DFT results

trigonal Cr₂GaBaO₈ (space group P3̄) by r2SCAN+U → E_form -2.14 eV per atom
tetragonal TiCs₂I₂Br₄ (space group I4/mmm) by r2SCAN+rVV10 → E_form -1.61 eV per atom